Computed values

crystal, symmetry, functional, calculated band gap [eV]
AlGa3SnSb2Te, Cm, r²SCAN, 0.64